First-principles data

orthorhombic ScSmS3 [No. 62] by DFT (r2SCAN) => ρ_calc 4.43 g/cm3, energy relative to the most stable decomposition products -6 meV per atom
tetragonal CaRb2H4 [No. 139] by DFT (r2SCAN) => ρ_calc 2.41 g/cm3, energy relative to the most stable decomposition products 3 meV per atom, atomization energy per atom 2.28 eV atom⁻¹
BaAl2Ge2 [Pnma] by DFT (r2SCAN) => ρ_calc 4.64 g/cm3, energy relative to the most stable decomposition products -116 meV per atom, atomization energy per atom 3.89 eV atom⁻¹, D(EF) 0.05 per eV per atom
MnAlTi5TaO16 [P2] by r2SCAN+U => ρ_calc 5.20 g/cm3, energy relative to the most stable decomposition products 26 meV per atom
Sr4NiPd3B4N4 [P-42m] by DFT (r2SCAN) => ρ_calc 5.97 g/cm3, energy relative to the most stable decomposition products 30 meV per atom, atomization energy per atom 5.20 eV atom⁻¹, D(EF) 0.06 per eV per atom
orthorhombic Fe3B4 [No. 71] by DFT (r2SCAN) => ρ_calc 6.47 g/cm3, energy relative to the most stable decomposition products 71 meV per atom, atomization energy per atom 5.68 eV atom⁻¹, D(EF) 0.26 per eV per atom
monoclinic Pb2Se3 [No. 12] by r2SCAN+rVV10 => ρ_calc 7.30 g/cm3, atomization energy per atom 3.28 eV atom⁻¹, D(EF) 0.061 per eV per atom
orthorhombic Rb2O2 (rubidium peroxide) [No. 71] by DFT (r2SCAN) => ρ_calc 3.81 g/cm3, energy relative to the most stable decomposition products -93 meV per atom, atomization energy per atom 2.92 eV atom⁻¹ [experiment: density = 3.65 g/cm³ (273 K)]
rhombohedral WSm6O12 [No. 148] by hybrid DFT (HSE06) => ρ_calc 7.72 g/cm3, energy relative to the most stable decomposition products -10 meV per atom
cubic Nb15GdC16 [No. 229] by DFT (r2SCAN) => ρ_calc 7.86 g/cm3, energy relative to the most stable decomposition products 38 meV per atom, atomization energy per atom 7.55 eV atom⁻¹, D(EF) 0.31 per eV per atom
Ba2HfO4 [I4/mmm] by r2SCAN+U => ρ_calc 7.34 g/cm3, energy relative to the most stable decomposition products -10 meV per atom
MgTi36CdSi16N18 [P-6m2] by DFT (r2SCAN) => ρ_calc 4.76 g/cm3, atomization energy per atom 5.89 eV atom⁻¹, D(EF) 0.377 per eV per atom
tetragonal Bi2Sr [No. 123], spin polarisation off by r2SCAN+rVV10 => ρ_calc 7.46 g/cm3, atomization energy per atom 2.99 eV atom⁻¹, D(EF) 0.438 per eV per atom
wolframite-type magnesium tungstate [No. 13] by DFT (r2SCAN) => ρ_calc 6.89 g/cm3, energy relative to the most stable decomposition products -99 meV per atom, atomization energy per atom 6.16 eV atom⁻¹ [experiment: density = 6.89 g/cm³]
orthorhombic PtNi3ScLa3 [No. 25] by DFT (r2SCAN) => ρ_calc 7.87 g/cm3, atomization energy per atom 4.95 eV atom⁻¹, D(EF) 0.723 per eV per atom
orthorhombic HfZnCs2S4 [No. 70] by DFT (r2SCAN) => ρ_calc 4.02 g/cm3, energy relative to the most stable decomposition products 39 meV per atom, atomization energy per atom 4.16 eV atom⁻¹
rhombohedral Ni16Nb6Ge3As4 [No. 166] by DFT (r2SCAN) => ρ_calc 9.14 g/cm3, energy relative to the most stable decomposition products 44 meV per atom, atomization energy per atom 5.06 eV atom⁻¹, D(EF) 0.81 per eV per atom
orthorhombic Nb2TiSr2Cs2O10 [No. 42] by DFT (r2SCAN) => ρ_calc 5.41 g/cm3, atomization energy per atom 6.01 eV atom⁻¹
monoclinic C3Bi2Se2 [No. 12] by DFT (r2SCAN) => ρ_calc 6.34 g/cm3, energy relative to the most stable decomposition products 59 meV per atom, atomization energy per atom 4.78 eV atom⁻¹, D(EF) 0.13 per eV per atom
trigonal AlZnIO6 [No. 163] by DFT (r2SCAN) => ρ_calc 5.52 g/cm3, energy relative to the most stable decomposition products 17 meV per atom, atomization energy per atom 4.02 eV atom⁻¹
monoclinic In2BiO3F3 [No. 13] by r2SCAN+rVV10 => ρ_calc 7.34 g/cm3, energy relative to the most stable decomposition products 41 meV per atom, atomization energy per atom 4.33 eV atom⁻¹
monoclinic ScIn4O6HCl4 [No. 11] by optB86b-vdW => ρ_calc 4.38 g/cm3, energy relative to the most stable decomposition products 40 meV per atom
tetragonal Pd2HfLi [No. 139] by DFT (r2SCAN) => ρ_calc 10.53 g/cm3, energy relative to the most stable decomposition products 42 meV per atom, atomization energy per atom 4.64 eV atom⁻¹, D(EF) 0.46 per eV per atom
YIrZn [Cmcm] by DFT (r2SCAN) => ρ_calc 10.17 g/cm3, energy relative to the most stable decomposition products 16 meV per atom, atomization energy per atom 4.97 eV atom⁻¹, D(EF) 0.47 per eV per atom